{"formula": "bare C54-TiSi2(001)", "case": "surface Ti atom (bonded to 7 Si, and to C of the adsorbate; 0.1 Å above the adsorbate-free surface's top heavy atom) beside intact adsorbed AlMe3, coverage 0.64 per nm²", "xc": "r2SCAN+rVV10", "remark": "the thin slab distorts; the surface is metastable, as it has a lower form; a bond of the surface opens", "length of the shortest titanium–silicon bond [Å]": 2.53, "distance from Ti to its farthest bonded Si neighbor [Å]": 2.80, "surface–adsorbate Ti–C bond length [Å]": 2.35}